First-principles data

r2SCAN+rVV10 run on amorphous HfO₂-La₂O₃-ZrO₂ (24.2 mol% La₂O₃ and 18.6 mol% ZrO₂, balance HfO₂) (remark: a learned potential made the glass) finished: density d = 7.53 g/cm3
r2SCAN+rVV10 run on amorphous S₄₀Te₂₉Se₁₆Ge₁₅ (remark: a learned potential made the glass) finished: static dielectric constant ε0 = 14.9
DFT-r2SCAN run on amorphous Ni51N28Si21 (remark: a learned potential made the glass; the alloy has partly unmixed) finished: harmonic vibrational heat capacity per unit mass at 500 K = 0.562 J/(g K), harmonic vibrational heat capacity per unit mass at 600 K = 0.580 J/(g K)
r2SCAN with HSE06's shift run on amorphous Sb₅₅Te₃₂Ge₁₃ (remark: a learned potential made the glass) finished: optical constant n at 1550 nm = 5.677
r2SCAN+rVV10 run on amorphous Ge36Sb31Te33 (remark: a learned potential made the glass; this method failed its lab check; its conductivities tend to be low) finished: thermal conductivity at 600 K from Allen-Feldman theory = 0.174 W m⁻¹ K⁻¹
r2SCAN with HSE06's shift run on amorphous Y₀.₈₆La₀.₀₈Al₀.₀₆O₁.₅ (remark: a learned potential made the glass) finished: calculated optical gap E_opt from Tauc extrapolation = 5.261 eV, optical constant n at 633 nm = 1.978
r2SCAN+rVV10 run on non-crystalline 85TiO₂–15ZrO₂ (mol%) (remark: a learned potential made the glass; this method failed its lab check; its conductivities tend to be low) finished: AF thermal conductivity at 300 K = 1.19 W m⁻¹ K⁻¹, 300 K thermal diffusivity = 0.447 mm²/s
r2SCAN+rVV10 run on amorphous Y₂O₃-ZrO₂-HfO₂ (26.4 mol% HfO₂ and 25.8 mol% Y₂O₃, balance ZrO₂) (remark: a learned potential made the glass) finished: dielectric constant (electronic part) = 4.27, static dielectric constant ε0 = 20.5
r2SCAN+rVV10 run on amorphous Te₆₂Ge₂₈Se₁₀ (remark: a learned potential made the glass) finished: density d = 5.26 g/cm3
DFT-r2SCAN run on amorphous Te₅₇Ge₃₀Se₁₃ (remark: a learned potential made the glass) finished: static dielectric constant ε0 = 22.546
r2SCAN+rVV10 run on amorphous Te₆₁Ge₂₂In₁₇ (remark: a learned potential made the glass) finished: density d = 5.61 g/cm3
r2SCAN+rVV10 run on amorphous HfO₂-La₂O₃-Sc₂O₃ (26.2 mol% La₂O₃ and 15.6 mol% Sc₂O₃, balance HfO₂) (remark: a learned potential made the glass) finished: harmonic vibrational heat capacity per unit mass at 500 K = 0.380 J/(g K), harmonic vibrational heat capacity per unit mass at 600 K = 0.391 J/(g K)